First-principles data

Pt6Mg2B (Fm-3m, #225) by HSE06 => density of states N(E) averaged over approximately E_F ± 0.2 eV 0.412 states/eV per atom, shear modulus (VRH average) 62.17 GPa, polycrystalline Young's modulus (Hill) 169.2 GPa, single-crystal elastic constant C11 266.2 GPa, single-crystal elastic constant C12 171.5 GPa, single-crystal elastic constant C44 74.58 GPa